Calculated properties

With WC, we obtain for Hf substituting for La in LaRu2AlO6 (Pmn21) (1 in 4) a density of states within about 0.4 eV of the Fermi energy of 0.580 states/eV per atom.

With DFT-r2SCAN, we obtain for Zr substituting for Nb (Zr_Nb) in orthorhombic TiNbWO8 (Amm2) (substituted fraction x = 1/4) a cell parameter a of 3.824 Å, a unit-cell parameter b of 6.616 Å, a c-axis length of 10.30 Å, an average bond length at the dopant site (7 nearest neighbors) of 2.131 Å and a change in cell volume per atom of 1.298 %.

Calculations on a (110)-oriented monoclinic TaMo10 surface (C2/m) (4.1 Å thick film) with DFT-r2SCAN yield a work function Φ of 4.0 eV.

Calculations on the (010) surface of TiCu2 (Cmcm) (4.5 Å film) with DFT (LDA) yield a work function Φ of 4.8 eV.

Calculations on Cd substituting for Mn (Cd_Mn) in tetragonal VCr2Mn (I4/mmm) (substituted fraction x = 1/8) with DFT-PBEsol yield a density of states within about 0.4 eV of the Fermi energy of 0.828 states/eV per atom.

As measured, MnNi3 (Pm-3m) has an ordered moment of 3.18 μB (powder, for Mn, ordered, W = 0.905, neutron diffraction). Calculations on L12 MnNi3 (Pm-3m) with DFT-r2SCAN yield a density of states within about 0.4 eV of the Fermi energy of 0.647 states/eV per atom, a spin polarization ratio near the Fermi energy of -25.71 % and a largest local spin magnetic moment μ_spin of 3.621 μB.

Calculations on a neutral Ag monovacancy (V_Ag) in tetragonal Pd5Ag4 (I4/mmm) (silver-rich, 27 atoms/cell) with TM (remark: doubtful: it includes the strain energy of another functional's geometry) yield an E_form of 1.9 eV.

With DFT-PBEsol, we obtain for Ge substituting for Al (Ge_Al) in orthorhombic Nb4AlC2 (Cmcm) (substituted fraction x = 1/4) (remark: doubtful: it relaxed to a cell whose proportions differ from the given one's by over 8%) a density of states within about 0.4 eV of the Fermi energy of 0.423 states/eV per atom.

With DFT-HSE06, we obtain for Au substituting for Cu (Au_Cu) in stannite-type CZTS (substituted fraction x = 1/10) a calculated widest DOS gap near the Fermi level EF of 1.247 eV and a calculated occupied-unoccupied gap of 1.247 eV.

With HISS, we obtain for a film with its surfaces parallel to the (100) planes of SrMg2Ir2 (approximately 11 Å thick, indexed in the ordered unit cell, with Ru on the outermost Ir sites) (remark: doubtful: this k-mesh is coarse for a metal) a work function Φ of 3.4 eV.

With DFT-PBEsol, we obtain for cubic Ti3Zn2N (P4132) a volume of 13 Å^3/atom.

With PET-OMat-S (machine-learned potential), we obtain for Mg3Y2Lu2Co2 (P2/m) an aggregate shear-wave velocity VS of 2.065 km/s and a Debye temperature from elastic constants of 239.5 K.

With PET-OMAD-S (machine-learned potential), we obtain for the (110) surface of YScRhPt (P4mm) (9.4 Å film) a surface energy γ of 1.2 J/m2.

With PET-MAD-S 1.6 (machine-learned potential), we obtain for Ta8PdPt (P-1) an aggregate shear-wave velocity VS of 2.000 km/s and a Debye temperature from elastic constants of 257.7 K.

Calculations on Au substituting for W in WAs2 (C2/m) (1 in 12) with DFT-r2SCAN yield a cell parameter a of 9.131 Å, a unit-cell parameter b of 3.439 Å, a c-axis length of 7.647 Å, an average bond length at the dopant site (11 nearest neighbors) of 2.954 Å and a change in cell volume per atom of 2.070 %.

Calculations on Ti4RhCo (P4/mmm) with DFT-r2SCAN yield a cell parameter a of 3.030 Å, a c-axis length of 9.686 Å, a crystallographic density Dx of 6.596 g cm⁻³, a mean nearest-neighbour (NN) spacing of 2.636 Å and a smallest interatomic separation of 2.603 Å.

Calculations on cubic Fe11Si5 (Pm-3m) with DFT-HSE06 yield a density of states within about 0.4 eV of the Fermi energy of 0.406 states/eV per atom, a spin polarization ratio near the Fermi energy of -46.50 % and a largest local spin magnetic moment μ_spin of 3.081 μB.

With DFT-r2SCAN, we obtain for a (100)-oriented orthorhombic Nb2TiVO8 surface (Imm2) (10.0 Å thick film) (remark: doubtful: a label or description may not fit the structure that was computed) a magnetization M of 0.2 μ_B/atom.

Calculations on trigonal Nb3V4Sn2 (P-3m1) with DFT (LDA) yield a density of states within about 0.2 eV of the Fermi energy of 1.131 states/eV per atom.

With BEEF-vdW, we obtain for a (001)-oriented orthorhombic Fe2Ni surface (Pnma) (11.3 Å thick film) a density of states within about 0.2 eV of the Fermi energy of 1.013 states/eV per atom, a spin polarization ratio near the Fermi energy of -70.56 % and a largest local spin magnetic moment μ_spin of 2.943 μB.

Calculations on Te substituting for Cu (Te_Cu) (site 1 of 2) in luzonite Cu3AsS4 (substituted fraction x = 1/12) with r2SCAN+rVV10 yield a density of states within about 0.4 eV of the Fermi energy of 0.347 states/eV per atom.

With DFT-PBEsol, we obtain for W substituting for Sc in MgSc2Al9 (P4/mmm) (1 in 8) a ΔE_sub of 2.1 eV.

With MS-B86bl, we obtain for Al substituting for Cu (Al_Cu) in auricupride (AuCu3) (substituted fraction x = 1/24) (remark: doubtful: it includes the strain energy of another functional's geometry) a ΔE_sub of -1.0 eV.

Calculations on a neutral Zr monovacancy (V_Zr) (4-fold site) in tetragonal Zr3SiO8 (I-42m) (cell size N_atoms = 24) with DFT-r2SCAN yield a net spin magnetization integrated over the cell of 4 μB and a largest local spin magnetic moment μ_spin of 0.775 μB.

With DFT-HSE06, we obtain for a (001)-oriented orthorhombic Hf5NbRu6 surface (Immm) (6.8 Å thick film) (remark: doubtful: it includes the strain energy of another functional's geometry) a surface energy γ of 2.5 J/m2.

Calculations on the (11-20) surface of Ru3CuAl2 (P-3m1) (6.3 Å film) with DFT-PBEsol yield a work function Φ of 4.9 eV.

With HSE12, we obtain for a (001) film of CuSn2 (about 12 Å thick, with Sb for the outermost Sn) (remark: doubtful) a work function Φ of 4.6 eV.

Calculations on InGa7TeSe7 (P3m1) with HISS yield a calculated widest DOS gap near the Fermi level EF of 1.234 eV and a calculated occupied-unoccupied gap of 1.234 eV.

Calculations on SnGeSi3 (C2/m) with DFT-HSE06 yield a density of states within about 0.4 eV of the Fermi energy of 0.028 states/eV per atom.

With DFT-HSE06, we obtain for Re substituting for Mn (Re_Mn) in orthorhombic Cs2LiMnO4 (Cmc21) (substituted fraction x = 1/4) a calculated widest DOS gap near the Fermi level EF of 2.291 eV, a calculated occupied-unoccupied gap of 2.291 eV, a net spin magnetization integrated over the cell of 6 μB and a largest local spin magnetic moment μ_spin of 1.640 μB.

Calculations on the (11-20) surface of RbLiPdF6 (P312) (10.5 Å film) with DFT-r2SCAN yield an IP of 7.6 eV.

With optB88-vdW, we obtain for Zn substituting for Al (Zn_Al) (next to 2 As and 2 Sb) in orthorhombic Al4PAsSb2 (Amm2) (substituted fraction x = 1/24) a calculated widest DOS gap near the Fermi level EF of 0.586 eV and a calculated occupied-unoccupied gap of 0.000 eV.